Crystal & Space group & Case & Functional & Remark & Result \\
\hline
chalcopyrite-type CuPN$_{2}$ & - & Fe$_{\mathrm{P}}$, 1 out of 8 & HSE06 & doubtful: it includes the strain energy of another functional's geometry & substitution energy 3.26 eV \\
LaRhPdSbAs & P4/nmm & - & PBEsol & - & E$_{f}$ -1.00 eV/atom \\
Mg$_{2}$CoZn$_{3}$ & R$\bar{3}$m & V$_{\mathrm{Mg}}^{0}$, 24-site supercell & BEEF-vdW & - & density of states within about 0.4 eV of the Fermi energy 0.531 states/eV per atom \\
AcSCl & F-43m & I substituting for Cl, 1 in 16 & r²SCAN & - & lattice parameter a 7.092 Å; average distance from the dopant site to its 4 nearest neighbors 3.239 Å; change in cell volume per atom 1.370 % \\
MgPbF$_{6}$ & R$\bar{3}$ & Sn$_{\mathrm{Pb}}$, 1 out of 4 & LDA & - & computed largest E$_{g}$ near the Fermi energy 3.204 eV; computed gap between the highest occupied and lowest unoccupied levels 3.204 eV \\
Ti4In3 & P63/m & (10-10) surface, 13.8 Å film & r²SCAN & - & vacuum work function 3.69 eV \\
BaSrSi & Pnma & (100) surface, film thickness 4.2 Å & LDA & - & ionisation energy 1.21 eV \\
Pt$_{4}$PdZn$_{5}$ & P4/mmm & - & HSE06 & - & density of states within about 0.2 eV of the Fermi energy 0.182 states/eV per atom \\
Bi4Te3SeS2 & Cm & - & HSE06+D3 & - & cell volume per atom 30.7 Å³ per atom \\
BaSr$_{2}$Zn & - & (110) slab, with a thickness of about 8 Å, orientation given in the ordered crystal's own axes & HSE06 & - & density of states within about 0.2 eV of the Fermi energy 0.934 states/eV per atom \\
CrMnFeGa & F$\bar{4}$3m & - & MS-PBEl & - & density of states within about 0.4 eV of the Fermi energy 0.575 states/eV per atom \\
SrRu$_{2}$O$_{6}$ & P$\bar{3}$1m & - & HSE06 & doubtful & computed gap between the highest occupied and lowest unoccupied levels 0.181 eV \\
HfZrSe$_{2}$Te$_{2}$ & Pm & nanosheet, 1-layer & rVV10 & - & energy of cleavage 0.39 J m⁻² \\
Sc3InS6 & R3 & - & rev-vdW-DF2 & - & computed largest E$_{g}$ near the Fermi energy 1.399 eV; computed gap between the highest occupied and lowest unoccupied levels 1.399 eV \\
Ti2Rh6B & Fm-3m & - & HISS & - & computed band-gap energy 0.00 eV \\
Sr$_{2}$NiCuP$_{2}$ & P$\bar{6}$m2 & - & LDA & doubtful: it includes the strain energy of another functional's geometry & E$_{f}$ -0.89 eV/atom \\